GGA-PBEsol predicts that HfO₂ in the tetragonal P42/nmc structure with Gd replacing 12.5% of the cations, charge-balanced by vacancies on 3.12% of the O sites (lattice-matched to the polar phase's (111) plane under -2% biaxial strain, own minimum-energy orientation, cation disorder from a single Hf₂₈Gd₄O₆₂ SQS) (remark: the same calculation in r2SCAN+rVV10 missed its lab check; the tetragonal cell is distorted, and is tetragonal only on average) has an energy difference from the polar Pca2_1 film, E − E_film(Pca2_1) of -24.9 meV per formula unit.